DFT results

1. Hg4ZnSe5 [I-4m2]: PET-MAD-S 1.6 (machine-learned potential) (remark: without LO-TO splitting) highest-frequency Γ mode without LO–TO splitting 197 cm^-1